Crystal, Symmetry, System, Functional, Remark, Seebeck coefficient at 300 K (doping 1e+18 per cm³) [μV/K], Seebeck coefficient at 300 K (doping 1e+19 per cm³) [μV/K], Seebeck coefficient at 300 K (doping 1e+20 per cm³) [μV/K], Seebeck coefficient at 300 K (doping 1e+21 per cm³) [μV/K]
AlGeSe, R-3m, CB electrons, r2SCAN + spin-orbit coupling, "The undoped crystal's own electrons and holes change the coefficient by 10 μV/K or more up to 10¹⁸ per cm³ at 900 K, and the second set's often at heavier doping and lower temperature too. Those values hang on the gap, and on giving electrons and holes the same relaxation time. r2SCAN usually makes a gap too narrow. HSE06 gives these bands a gap of 1.27 eV", -555, -358, -169, -46
Sr2TeF2, I4/mmm, electrons, HSE06 + spin-orbit coupling, -, -601, -403, -208, -48